an O vacancy near the interface of amorphous Al2O3 on amorphous SiO2, 2.6 Å into the amorphous Al2O3 from interface 1, at a site bonded to 3 Al
functional: HISS
remark: one site in one model; a nearby site is lower; a lower state of another sort isn't counted; not converged with the cell's size; a lower structure may be missing; the same calculation in HSE06 missed its lab check
thermodynamic transition level ε(+2/+1) relative to the valence band maximum of amorphous Al₂O₃: 3.51 eV